First-principles data

We ran HSE06 on a neutral vacancy on the palladium sublattice (VPd) (next to 3 Ag, 6 Pd and 5 Sc) in Sc-Pd-Ag compound Sc3Pd4Ag (No. 166) (32 atoms per supercell, pure elements as reference) (remark: doubtful: it includes the strain energy of another functional's geometry) and found that its defect formation enthalpy ΔH_f is 1.7 eV.